Simulation summary

monoclinic HfO2(-111) fluorinated to 18.3 F atoms/nm², Hf atom (bonded to 4 N, and to F of the surface) of intact adsorbed Hf(NEtMe)4, surface coverage 0.76 nm⁻² by r²SCAN on r²SCAN+rVV10 geometries (remark: the surface is metastable, as it has a lower form; a bond of the surface opens) -> Bader effective charge of hafnium in the ground state 2.33 e, Bader charge of Hf with the core hole (hole charge included) 2.32 e, increase in the adsorbate's Bader electron population with the core hole (an overestimate of the charge transfer) 0.10
oxidation of the Al–N bond in the AlN cluster model Al(OH)2(H2O)-NH2 by Br2 in aqueous solution, reactants plus 3 explicit H2O, etchant conc. 1 M, multistep oxidative route by ωB97M-V/SMD//B3LYP-D4 (remark: this method missed its lab check; no saddle was found, so a constrained structure stands in for it; includes the metal's uptake of water; the metal may hold too few waters) -> Gibbs free energy of TS2 (Br–Br bond cleavage) relative to the separated reactants at 25 °C 32.8 kJ/mol
gallium zinc oxide (amorphous, 2 Ga per 1 Zn), Ga atom (bonded to 4 O; 2.51 Å from the defect) at interstitial H (charge +1; as a hydroxyl; nearest metals Ga at 2.5 Å, Zn at 2.6 Å, Ga at 3.2 Å, Zn at 3.3 Å and Ga at 3.3 Å) by HSE06 on r²SCAN geometries (remark: such values missed their lab check; a learned potential made the glass; includes a lasting rearrangement of the glass) -> ⁷¹Ga quadrupolar coupling constant C_Q -14.3 MHz
Sn on Ga's site with added H near the interface of amorphous SiO2 on β-Ga2O3(-201), 2.6 Å into the β-Ga2O3 from interface 1 by HISS (remark: one site in one model; a metastable level in HSE06; includes a wider rearrangement of the stack; its depth differs with its charge; the same calculation in HSE06 missed its lab check) -> thermodynamic transition level ε(+1/0) relative to the β-Ga2O3 VBM 4.35 eV
C2H4 on bare, buckled-dimer Si0.5Ge0.5(100) with p(2×2) periodicity, molecular adsorption, coverage 0.82 nm⁻² by r²SCAN+rVV10 (remark: one random arrangement of the alloy) -> Q_Bader(adsorbate), net -0.88 e, adsorption-induced vacuum level shift -0.33 eV
single N-for-O substitution in an amorphous oxide with cation composition In:Ga:Zn = 3:1:1, O site with d(O–Zn) = 1.92 Å and d(O–In) = 2.06, 2.08 Å in the defect-free cell by DD-PBE0 (remark: a learned potential made the glass; not checked against measurements, and a related check on crystals missed; one site in one model; includes a lasting rearrangement of the glass) -> (+/-) defect level below the bottom of the conduction band 0.79 eV, (+/-) defect level above the top of the valence band 2.14 eV
α-AlF3(01-12) at its sixfold site, reaction Al* + 3 F* + 2 PMe3(g) → Al vacancy + AlF3(PMe3)2(g) at a top Al atom (originally bonded to 6 F), 1.92 nm² cell by r²SCAN+rVV10 (remark: not checked against measurements) -> overall reaction energy per removed atom 3.43 eV
H-Si(100) surface (2×1, 1 H on each dimer atom), etch step (*Si)2(*SiH)Si• + CF3I(g) → (*Si)2(*SiH)SiI + CF3(g) (the dangling bond taking I from CF3I), cell area 1.18 nm² by r²SCAN+rVV10 (remark: its k-points omit Γ, so the gap may be too wide) -> HOMO level of the slab before the etch step (E_vac = 0) -5.10 eV, lowest unoccupied orbital energy of the initial slab on the absolute vacuum scale -3.97 eV, vacuum-aligned highest occupied level of the product slab, free of gaseous products -5.44 eV, vacuum-aligned lowest unoccupied level of the product slab, free of gaseous products -3.76 eV
SiO2 on strained Si0.75Ge0.25(001), lattice-matched in-plane to Si, Si dangling bond (backed by two Si and one Ge, a model of the Pb1 centre) with added F near the interface, in the Si0.75Ge0.25, 1.0 Å away from interface 1 by HISS (remark: one site in one model; the site was built around H, so may be tight; a lower structure may be missing; not checked against measurements) -> final-minus-initial energy of the passivation reaction, exchanging atoms with molecular F2, at E_F = E_v + E_g/2 of Si0.75Ge0.25 -4.82 eV, passivation energy using HF, liberating 1/2 H2, negative when exothermic, with E_F at gap centre of Si0.75Ge0.25 -1.77 eV
amorphous oxide with a metal composition of In:Ga:Zn = 2:1:3, O atom (bonded to 2 In and 2 Zn; 3.03 Å from the defect) at an O vacancy (charge 0; the missing O was bonded to 2 In and 1 Zn; nearest metals Zn at 1.3 Å, In at 2.1 Å, In at 2.2 Å, Ga at 2.9 Å and Ga at 3.0 Å) by LAK on r²SCAN geometries (remark: such values missed their lab check; a learned potential made the glass) -> NQCC C_Q for ¹⁷O 3.49 MHz
(2×2)-O_hcp/Ru(0001) at θ_O = 0.25, F atom (in F5W; bonded to W, and to Ru of the surface; one of 2 alike) of the adsorbed product of the step WF6 → WF5* + F*, surface coverage 0.99 nm⁻² by RPBE ΔSCF on r²SCAN+rVV10 geometries (remark: its lab check passed, but had no case like this; the product may have lower forms) -> F 1s binding energy (referenced to the Fermi level, calibrated to one measured line) 684.60 eV
TaC (tantalum carbide) (space group No. 225), freestanding [110]-oriented nanowire, 0.79 nm in diameter,, 14-atom Ta7C7 repeat unit by r2SCAN (remark: magnetic here, unlike the bulk, perhaps spuriously; functionals differ widely on its moments; another spin state competes) -> Fermi-level DOS per atom 0.449 states/(eV atom)
BPSG with an atomic ratio B:P:Si = 3:2:14 (modeled as Si28B6P4O75), reaction B-O + HBr → B-Br + H-O of one molecule with one B-O bond, product structure for a typical bond of length 1.35 Å, where the B under attack has 3 O neighbors and the departing O has 1 B and 1 Si, at 142° to the bond by r²SCAN+rVV10 (remark: the glass is a bond-switching model) -> internuclear distance r between the attacked boron and the leaving oxygen 2.68 Å, interatomic distance from the attacked B center to the Br of the reacting molecule 1.92 Å, d(Br_molecule–H_transferred) 3.85 Å, separation between the departing oxygen and the hydrogen being transferred 0.97 Å
amorphous HfO2 on amorphous InGaZn4O7, O atom (bonded to 1 H at 0.99 Å, 1 Zn at 2.01 Å and 1 In at 2.10 Å; bonded to the added H; 5.0 Å into the amorphous InGaZn4O7 from the interface) at Hf on Zn's site with added H (charge +3; 3.5 Å into the amorphous InGaZn4O7 from the interface) in a stack by PBEsol ΔSCF on HSE06 geometries (remark: atoms' shifts narrowly missed their lab check; one small model of the interface; includes a wider rearrangement of the stack) -> O 1s core-level shift with respect to the mean binding energy in the interior of a-InGaZn4O7 without the defect 1.06 eV, oxygen 1s chemical shift excluding final-state screening, referred to the average photoemission line inside the amorphous InGaZn4O7 film without the defect 0.49 eV, final-state contribution to the O 1s core-level shift relative to the mean line inside defect-free amorphous InGaZn4O7 0.57 eV
Al6Re (space group Cmcm), off-center Cl on Al's site, the 8f Al site by LAK + defect scattering theory (remark: not checked against measurements; only the initial slope, as a whole at.% may add far less; only metastable, as the same atoms are lower as a pair) -> direction-averaged residual resistivity per atomic percent in the dilute limit 85.7 μΩ cm per at.%
the aqueous cleavage of the Si-O bond of Si(OH)2F-OH by HF2⁻ with NH4⁺, 3 further explicit waters, etchant at 1 mol/L, its parts already together, associative path by ωB97M-V/SMD//B3LYP-D4 (remark: this method missed its lab check) -> ΔE‡_elec(gas) contribution to ΔG‡ (25 °C) -26.3 kJ/mol, implicit-solvent correction to the activation free energy at 25 °C -8.9 kJ/mol, ZPE contribution to ΔG‡ at 25 °C 12.1 kJ/mol, thermal correction to ΔH‡ at 25 °C (ZPE not included) -2.2 kJ/mol, activation entropy term −TΔS‡ at 25 °C 54.8 kJ/mol
amorphous InGaZnO4 quenched at 3 K/ps, In atom (bonded to 6 O; 3.49 Å from the defect) at an O vacancy holding one H (charge -1; as H on metal; the missing O was bonded to 3 Ga; nearest metals Ga at 1.7 Å, Ga at 2.0 Å, Ga at 2.2 Å, Ga at 3.0 Å and Zn at 3.3 Å) by LAK on r²SCAN geometries (remark: such values missed their lab check, which had only other elements; a learned potential made the glass; metals trap two of the electrons, and in HSE06 such forms are almost never as stable as charge +1) -> ¹¹⁵In NQCC (C_Q) -164 MHz
bare Cu(111), C atom (in C11H10Co2O5; bonded to O and Co, and to Cu of the surface; C-O 1.16 Å, C-Co 1.76 Å, C-surface Cu 2.19 Å; one of 2 alike) of the adsorbed product of the step CCTBA → CO* + C11H10Co2O5* (CCTBA dissociates at its Co-C bond), coverage 1.14 per nm² by r²SCAN ΔSCF on r²SCAN+rVV10 geometries (remark: not checked against measurements; the product may have lower forms) -> core-level C 1s binding-energy shift (relative to C bonded to O and Co in gaseous CCTBA, a mean over 6 such atoms, after adding the adsorbate-free surface's work function) -2.45 eV, initial-state part of the C 1s shift (relative to C bonded to O and Co in gaseous CCTBA, a mean over 6 such atoms, after adding the adsorbate-free surface's work function) 0.05 eV, final-state (screening) part of the C 1s shift (relative to C bonded to O and Co in gaseous CCTBA, a mean over 6 such atoms, after adding the adsorbate-free surface's work function) -2.50 eV
zinc-blende ZnS (space group F-43m), S on Zn's site, net spin 0 μB at charge 0 and 1 μB at charge -1 by HSE06 + one-dimensional multiphonon theory (remark: the carrier changes its orbital on the way; one vibration describes it poorly; from an extrapolated curve; such values missed their lab check badly, and real capture can be far faster) -> σ_n(T = 300 K) for direct multiphonon capture of an electron at a defect of charge 0 1.8e-15 cm², σ_n(T = 150 K) for direct multiphonon capture of an electron at a defect of charge 0 3.2e-15 cm², σ_n(T = 450 K) for direct multiphonon capture of an electron at a defect of charge 0 1.3e-15 cm², direct multiphonon rate coefficient for electron capture at T = 300 K into the defect with initial charge q = 0 4.8e-08 cm³/s, E_σ for electron capture near 300 K, initial charge state q = 0 -0.02 eV
OH⁻-induced Si–H bond rupture in SiH(SiH3)(OH)-H (a molecular model of silicon) in aqueous media, associative attack at 1 molar etchant, with 3 more water molecules included explicitly by DLPNO-CCSD(T)/CBS//B3LYP-D4 plus ωB97M-V/SMD solvation (remark: this method missed its lab check) -> Δ‡G at 25 °C (greatest increase from the reactants or any preceding local minimum) 60.6 kJ/mol, common logarithm of the transition-state theory (TST) rate per bond per second in 1 molar etchant at 25 °C 2.2
Al(C2H5)3* → Al(C2H5)2* + C2H5* on Cl-precovered, Al-terminated RuAl(100) (5.6 Cl/nm²), supercell area of 1.07 nm² by harmonic transition-state theory on r²SCAN+rVV10//rev-vdW-DF2 (remark: the same calculation in rev-vdW-DF2 missed its lab check on clean surfaces' barriers; the search may have missed a lower arrangement of the layer; any barrier to entering the layer is left out; may be too fast, as any rise to the separated fragments isn't counted) -> log10 of the reactive uptake coefficient at 300 °C, excluding site blocking by the layer 0.0
β-Si3N4(0001) with 6.0 NH2 and 6.0 NH per nm², reaction CoCp(CO)2 → Co(C5H5)(CO)* + CO (neutral ligand's displacement), 1.50 nm² cell by RPBE//r²SCAN+rVV10 (remark: not checked against measurements) -> energy of adsorption before reaction, with negative values for bound states 0.24 eV, net reaction energy including product desorption, from separated reactants to separated products 1.75 eV, energy change from separated reactants to products still adsorbed on the surface 1.86 eV, ΔE_des of the gaseous product -0.11 eV
indium zinc oxide (amorphous, 1 In per 1 Zn), Zn atom (bonded to 4 O; 3.67 Å from the defect) at an O vacancy holding one H (charge -1; as H on metal; the missing O was bonded to 1 In and 2 Zn; nearest metals Zn at 1.8 Å, In at 2.4 Å, Zn at 2.4 Å, In at 3.4 Å and Zn at 3.7 Å) by r2SCAN (remark: not checked against measurements; a learned potential made the glass; it may ionize in a larger cell; metals trap two of the electrons, and in HSE06 such forms are almost never as stable as charge +1; without the cell's charged background, about 0.2 eV higher per unit of positive charge; with the core hole its sign may differ) -> Zn 1s binding energy shift in the initial-state approximation, relative to the Zn mean in the pristine film -0.14 eV, Zn 1s binding energy shift in the initial-state approximation, relative to the same atom without the defect -0.31 eV
reaction AlH(iPr-amd)* → AlH* + iPr-amd* on Al/Cu-terminated θ-CuAl2(101), iPr-amd: N,N'-diisopropylacetamidinate by harmonic transition-state theory on RPBE//rev-vdW-DF2 -> log10 of the forward rate coefficient in s⁻¹ at 200 °C -3.9, log10 of the forward rate coefficient in s⁻¹ at 300 °C -1.2, log10 of the forward rate coefficient in s⁻¹ at 400 °C 0.7, log10 of the reverse rate coefficient in s⁻¹ per surface site at 300 °C, for unit coverages of the reacting species 6.9